DFT results

| Crystal | Space group | Method | Result |
|---|---|---|---|
| CsF6TlZr | No. 149 | PET-MAD-S 1.6 (machine-learned potential) | cell volume per atom 23.5 Å³ per atom |
| LaWO4 | Cmmm | TM | E_form -2.49 eV per atom |